Simulation summary

r2SCAN+rVV10 gives BaB₂S₄ (space group Cc) a net spin moment of 0.0 μB/atom.
r2SCAN, against HSE06's band edges gives a substitutional Au impurity at the Mg site in MgO a donor ionisation energy (E_C − E_D) of 3.93 eV, an acceptor ionization energy of 3.58 eV and a distance of the deepest charge transition level from the closer band edge of 2.96 eV.
r2SCAN gives Fe2B7 (space group Pbam) an energy cost of the most favourable interchange of two atoms of different species of 2.89 eV.
r2SCAN gives Sc₃Rh₂Hg₃ (space group P6̄2m) a cell volume per atom of 19 A^3/atom.
r2SCAN predicts that a (221)-oriented surface of LiNd₂Si₂ (space group P4/mbm) has a surface energy γ of 1.2 J m⁻².
r2SCAN+rVV10 predicts that NaCuHfSe₃ (space group Pnma) has a G of 21 GPa and a tensile modulus of 54 GPa.
r2SCAN predicts that NaIrO3 (space group Cmcm) has an enthalpy of formation of -1.2 eV/atom.
r2SCAN+rVV10, from the elastic constants predicts that ZrTi3N4 (space group Pm-3m) has a longitudinal elastic wave velocity of the polycrystalline aggregate of 9.50 km/s, a polycrystalline transverse sound velocity of 5.61 km/s and a Debye characteristic temperature from elastic data of 850 K.
LDA gives a (110)-oriented surface of Ge a vacuum work function of 4.9 eV. In experiments on Ge (diamond, Fd-3m), the work function is 4.8 eV.
r2SCAN+rVV10 predicts that Fe₂Al₂S₅ (space group P2/c) has an enthalpy of formation of -0.9 eV/atom.
r2SCAN gives a neutral Se vacancy in Pb3CdSe4 (space group R-3m) (Se-rich) a formation energy E_f of 2.5 eV.
r2SCAN gives SrBi₃ (space group Pm3̄m) a net spin moment of 0.0 μB/atom.